DFT results

Compound, System, Method, Remark, Mean reaction energy (from zero up to this coverage) [eV]
"GaN(10-10), starting from the clean surface, with 3.0 N per nm² each exchanged for 3 Br", "reaction N(surface) + 3/2 Br2(g) → 3 Br(surface) + 1/2 N2(g), 0.99 nm^2 surface supercell", HSE06//r²SCAN+rVV10, "not checked against measurements; a rebuilt layer, which a real surface needn't reach", -3.94
"Si(100) slab with N surface coverage of 3.4 atoms per square nanometre, built from the bare p(2×2) surface with buckled dimers", "reaction NH3(g) → N(surface) + 3/2 H2(g), 1.18 nm^2 surface supercell", HSE06//r²SCAN+rVV10, "r2SCAN+rVV10 missed its lab check on metals; a rebuilt layer, which a real surface needn't reach", -0.10